Calculated properties

Formula & System & Functional & Remark & ²⁷Al quadrupolar coupling constant [MHz] \\
\hline
AlN & B$_{\mathrm{Al}}$-V$_{\mathrm{N}}$, charge +2, spin 1/2, about Cs symmetry, nucleus: Al with 4 N at 1.88 to 1.91 Å, 3.0 Å from the atom with the most spin, mean of 2 alike & DD-PBE0 on HSE06 geometries & the sign means little, as η is near 1 & -2.26 \\